DFT results

crystal & space group & system & theory & remark & result \\
\hline
monoclinic In2Ga3P4As & Cm & (010) surface, d_slab = 8.0 Å & DFT-r2SCAN & - & electron affinity (EA) 3.9 eV \\
CaAuInGa & Cmc21 & (110) surface, 4.2 Å film & DFT-PBEsol & doubtful & average DOS within approximately ±0.2 eV of the Fermi level 0.803 states/eV per atom \\
Ge5Si2C & Cm & neutral Li interstitial, 32-atom cell & DFT-PBEsol & doubtful: it relaxed to a cell whose proportions differ from the given one's by over 8% & average DOS within approximately ±0.4 eV of the Fermi level 0.124 states/eV per atom \\
LiTlCl4 & C2/m & sheet, 3 layers & rVV10 & - & electron affinity (EA) 6.3 eV \\